First-principles data

We ran HSE06 on Hf3Zr3Ge2Si (No. 189) and found that its heat of formation is -0.82 eV atom⁻¹.
We ran r2SCAN on Al5CuRh4 (No. 123) and found that its heat of formation is -0.99 eV atom⁻¹.
When FeCrF6 (No. 148) is calculated with HISS (remark: not the ground state), the net spin moment is 1.00 μ_B/atom.
We ran LDA on omega-Zr and found that its calculated energy band gap is 0.00 eV. Experimentally, Zr (P6/mmm) has a band gap of 0 eV (ω, a metal, no gap).
When CdGeTeO6 (No. 149) is calculated with DD-RSH-CAM, the calculated minimum direct band gap is 5.978 eV.
When SnNaCl3 (No. 36) (same cell size and shape as NaSnBr3) is calculated with M08-HX, the calculated energy band gap is 5.41 eV.
We ran HSE06 on NbZr6 (No. 148) and found that its near-Fermi-level density of states (DOS, window half-width ≈ 0.2 eV) is 1.062 states/eV per atom.
When InCuSe2 (R-3m) is calculated with PET-MAD-S 1.6 (machine-learned potential), the heat of formation is -0.38 eV atom⁻¹. In experiments on InCuSe2 (I-42d), the formation enthalpy is -200 kJ/mol.
We ran MS-B86bl on AlMn3Cr2 (No. 123) and found that its volume is 11.2 Å³ per atom.
We ran SevenNet-l3i5 (machine-learned potential) on NiCoBaP2 (No. 119) and found that its arithmetic mean of the Voigt and Reuss shear moduli is 31.76 GPa, its isotropic Young's modulus in the Voigt–Reuss–Hill (VRH) scheme is 83.27 GPa, its elastic stiffness constant C11 is 145.3 GPa, its elastic stiffness constant C12 is 29.39 GPa, its elastic stiffness constant C13 is 56.77 GPa and its elastic stiffness constant C33 is 90.47 GPa.
When ordered NaMg0.5Hg0.5F3 (No. 146) (uniaxial strain ε = +1% along [1-100]) is calculated with PBEsol, the volume is 13.4 Å³ per atom.
When LiSb3O4Cl2 (No. 38) ((100)-plane biaxial strain: +2%) is calculated with vdW-DF3-opt2, the calculated energy band gap is 1.95 eV.
We ran r2SCAN on Ba4SbCl5 (No. 71) and found that its softest optical mode frequency at q = 0 (negative if unstable) is 40.31 1/cm, its average ε∞ is 3.690 and its long-wavelength refractive index n∞ averaged over polarisation directions is 1.921.
When ordered NaSn0.5Ge0.5I3 (No. 146) is calculated with r2SCAN, the elastic stiffness constant C33 is 9.47 GPa, the elastic stiffness constant C44 is 5.36 GPa, the Poisson's ratio (Hill) is 0.248, the longitudinal acoustic velocity (polycrystalline average) is 1.742 km s⁻¹, the transverse wave speed cT in a polycrystalline solid is 1.008 km s⁻¹ and the elastic Debye temperature θD is 96.84 K.
We ran PBEsol on SnAlMg4 (No. 123) and found that its heat of formation is -0.02 eV atom⁻¹.
We ran PBEsol on GaInMnTe4 (No. 82) (remark: not the ground state) and found that its heat of formation is -0.19 eV atom⁻¹.